Simulation summary

1. Cu2PtRuO5 [P2/m]: r2SCAN magnetic moment 0.1 Bohr magnetons per atom